First-principles data

rhombohedral Li1 S2 Sb1(4-1-32) surface in R-3, #148, terminated by a half layer of Li6Sb6S10, with S beneath / r2SCAN meta-GGA / surface energy: 0.35 J/m2
cubic As1 Ru1 V1(110) surface in F-43m, #216, As1 Ru1 V1-terminated, with As1 Ru1 V1 beneath / r2SCAN meta-GGA / surface energy: 2.07 J/m2
orthorhombic Rb2RuO4 (rubidium ruthenate) in Pnma, #62, (010) surface plane, O-terminated, with Rb2RuO2 beneath / r2SCAN meta-GGA / surface energy: 0.26 J/m2
barite-type barium tetrafluoroberyllate(001) surface, F-terminated, with F and Ba beneath / r2SCAN meta-GGA / surface energy: 0.43 J/m2
orthorhombic Cu1 Ir1 O4(100) surface in Cmmm, #65, O-terminated, with CuIrO2 beneath / r2SCAN meta-GGA / surface energy: 1.06 J/m2
Pd4Ge in Cmmm, (010) surface, ending in 2 Pd over Ge / r2SCAN meta-GGA / surface energy: 1.41 J/m2
tetragonal Nb5 Sb4(100) surface in I4/m, #87, Sb-terminated, with Nb beneath / r2SCAN meta-GGA / surface energy: 1.07 J/m2
monoclinic FeHC5O4(11-1) surface in C2/m, #12, O-terminated, with FeHC beneath / r2SCAN meta-GGA / surface energy: 0.40 J/m2